DFT results

Calculations on the tantalum interstitial in corundum (Al2O3) (charge -1, spin 1, about C1 symmetry, nucleus: O with 3 Al at 1.86 to 1.94 Å and 1 Ta at 2.14 Å, 2.14 Å from the atom with the most spin) with r2SCAN on HSE06 geometries (remark: this charge is never the stable one; the ground state is unsure; in a test radical the isotropic part was over 25% off the all-electron value) yield an isotropic ¹⁷O hyperfine coupling a of -7.13 MHz and an axial ¹⁷O hyperfine coupling b (A∥ = a + 2b) of 2.79 MHz.
Calculations on the titanium–silicon complex (Ti_Hf–Si_Hf) in m-HfO2 (charge +1, spin 1/2, about C1 symmetry, nucleus: O with 1 Si at 1.77 Å and 2 Hf at 2.35 to 2.50 Å, with the most spin) with HSE06 (remark: a lower, rearranged state exists) yield an isotropic ¹⁷O hyperfine coupling a of -61.4 MHz, an axial ¹⁷O hyperfine coupling b (A∥ = a + 2b) of -78.3 MHz, a quadrupole coupling eQVzz/h of ¹⁷O of 7.70 MHz, a field-gradient asymmetry η of 0.65, a net spin on the atom (in its Voronoi cell) of 0.482 electrons and a net s spin on the atom (in its PAW sphere) of 0.011 electrons.
Calculations on Hf on Zr's site next to Ti on Zr's site in monoclinic ZrO2 (space group P21/c) (charge -2, spin 1, about C1 symmetry, nucleus: O with 2 Zr at 2.11 to 2.23 Å, 1 Hf at 2.15 Å and 1 Ti at 2.25 Å, 2.25 Å from the atom with the most spin) with r2SCAN on HSE06 geometries (remark: in a test radical the isotropic part was over 25% off the all-electron value) yield an isotropic ¹⁷O hyperfine coupling a of -0.42 MHz and an axial ¹⁷O hyperfine coupling b (A∥ = a + 2b) of -1.43 MHz.